First-principles data

Q: What does LDA give for the N_S defect (site 4 of 4) in ZrMoS4 (space group P-3m1) (substituted fraction x = 1/32) (remark: doubtful: it includes the strain energy of another functional's geometry)?
A: The energy of substitution is 1.9 eV.

Q: What does optPBE-vdW give for the Ge_In defect in BaMgPt2In (space group I-4m2) (substituted fraction x = 1/5) (remark: doubtful: it includes the strain energy of another functional's geometry)?
A: The energy of substitution is 0.0 eV.

Q: What does optPBE-vdW give for the Sb_Ti defect in karrooite (MgTi2O5) (substituted fraction x = 1/12) (remark: doubtful: it includes the strain energy of another functional's geometry)?
A: The energy of substitution is 6.6 eV.

Task: estimate the HSE06 result for the Cu_Au defect in PdAuO2 (space group P63/mmc) (substituted fraction x = 1/8).
Answer: energy of substitution -0.8 eV

Task: estimate the PBEsol result for the Sb_P defect in ordered BeGe0.5Si0.5P2 (space group I-4) (substituted fraction x = 1/16).
Answer: energy of substitution 1.4 eV

Q: What does PBEsol give for the Fe_Mn defect in SrCaMnSe3 (space group Cmcm) (substituted fraction x = 1/6) (remark: not the ground state)?
A: The energy of substitution is 0.8 eV.

Task: estimate the PET-OMat-S (machine-learned potential) result for the Fe_Zr defect (site 1 of 4) in Zr5Te6 (space group P-3m1) (substituted fraction x = 1/15).
Answer: energy of substitution 3.0 eV

Q: What does PBEsol give for W substituting for Ti in Mg2TiPd9 (space group P4/mmm) (1 in 4) (remark: doubtful)?
A: The energy of substitution is 1.8 eV.

Task: estimate the PET-OMAD-S+D3(BJ) (machine-learned potential) result for Hg substituting for Zn in Cu2ZnSiSTe3 (space group Cm) (1 in 4).
Answer: energy of substitution 0.6 eV

Q: What does r2SCAN give for the Ga_Zn defect (site 4 of 4) in MgZn2O3 (space group P3m1) (substituted fraction x = 1/16) (remark: doubtful)?
A: The energy of substitution is 0.1 eV.

Q: What does r2SCAN+SOC give for the Bi_Sc defect in BaScO3 (space group Pm-3m) (substituted fraction x = 1/8) (remark: doubtful: it includes the strain energy of another functional's geometry)?
A: The energy of substitution is 4.2 eV.

Q: What does revTPSS give for As substituting for N (site 1 of 2) in Ta4CN3 (space group P-6m2) (1 in 12) (remark: doubtful: it includes the strain energy of another functional's geometry)?
A: The energy of substitution is 4.6 eV.